DFT results

trigonal TlGaSSe (space group P3m1, #156) by PET-OMAD-S (machine-learned potential) (remark: doubtful: it includes the strain energy of another functional's geometry) → formation energy -0.33 eV atom⁻¹
tetragonal Hf$_2$CTe$_2$ (space group I4/mmm, #139) by DFT (LDA) → formation energy -0.47 eV atom⁻¹
monoclinic CoPd$_2$NiGe$_4$ (space group Pm, #6) by LAK (remark: doubtful: it includes the strain energy of another functional's geometry) → formation energy -0.04 eV atom⁻¹
trigonal ordered Sn$_{0.125}$Ge$_{0.625}$Si$_{0.25}$ (space group P3m1, #156), P3m1 order with 10% unlike pairs by DFT (PBEsol) → formation energy 0.06 eV atom⁻¹
SnO (space group Cmc21) by DFT (r2SCAN) (remark: doubtful: it includes the strain energy of another functional's geometry) → formation energy -1.27 eV atom⁻¹; vs observed: SnO (tetragonal, P4/nmm): formation enthalpy -286 kJ/mol, or -1.48 eV/atom
orthorhombic PtAgCu$_2$ (space group Pmm2, #25) by DFT (LDA) (remark: doubtful: it includes the strain energy of another functional's geometry) → formation energy 0.03 eV atom⁻¹
monoclinic ordered KGeBr$_{1.5}$I$_{1.5}$ (space group Cm, #8) by PET-OMat-S (machine-learned potential) → formation energy -1.03 eV atom⁻¹
orthorhombic RbTeSeO$_6$ (space group Imma, #74) by SevenNet-l3i5 (machine-learned potential) → formation energy -0.93 eV atom⁻¹
trigonal ordered In$_{0.5}$Ga$_{0.5}$As (space group P3m1, #156) by DFT (LDA) → formation energy -0.23 eV atom⁻¹
tetragonal TaP$_2$SbO$_{10}$ (space group P4mm, #99) by MACE-MPA-0 (machine-learned potential) → formation energy -1.65 eV atom⁻¹
Al3InN4 (space group Pm-3m) by DFT (r2SCAN) → formation energy -0.78 eV atom⁻¹
orthorhombic ordered HfGe$_{0.5}$Si$_{0.5}$O$_4$ (space group Pmmm, #47) by DFT (PBE) → formation energy -2.64 eV atom⁻¹
tetragonal ordered YGa$_{0.5}$In$_{0.5}$N$_2$ (space group I$\bar{4}$m2, #119) by DFT (PBEsol) → formation energy -1.07 eV atom⁻¹
trigonal Cd$_6$S$_5$Se (space group P3m1, #156) by PBE+D3(BJ) → formation energy -0.65 eV atom⁻¹
orthorhombic Fe$_3$Co$_2$Mn (space group Cmmm, #65) by DFT (PBEsol) (remark: doubtful: it includes the strain energy of another functional's geometry) → formation energy 0.06 eV atom⁻¹
HfNbSe4 (space group C2/m) by DFT (PBE) (remark: doubtful: it includes the strain energy of another functional's geometry) → formation energy -1.08 eV atom⁻¹
orthorhombic HAlS$_2$ (space group Pnma, #62) by MS2 (remark: doubtful: it includes the strain energy of another functional's geometry) → formation energy -0.81 eV atom⁻¹
hexagonal InN (indium nitride) (space group P6$_3$/mmc, #194) by PBE+D4 (remark: doubtful: it includes the strain energy of another functional's geometry) → formation energy 0.30 eV atom⁻¹; vs observed: InN (P63mc): formation enthalpy -4.8 kcal/mol (298 K)
orthorhombic Ba$_3$HfTi$_2$O$_9$ (space group Pmm2, #25) by PW91 (remark: doubtful: it includes the strain energy of another functional's geometry) → formation energy -3.34 eV atom⁻¹
Cs2LiInCl6 (space group P4/mmm) by DFT (PBE) (remark: doubtful: it includes the strain energy of another functional's geometry) → formation energy -1.64 eV atom⁻¹
Ge2Si (space group Imm2) by DFT (PBEsol) → formation energy 0.03 eV atom⁻¹
PrCr4Fe6Si2 (space group C2/m) by DFT (PBE) → formation energy -0.07 eV atom⁻¹
GeSiO4 (space group P-3m1) by SevenNet-0 (machine-learned potential) → formation energy -2.16 eV atom⁻¹
monoclinic Os$_2$P$_2$NCl (space group Pc, #7) by DFT (PBE) → formation energy 0.11 eV atom⁻¹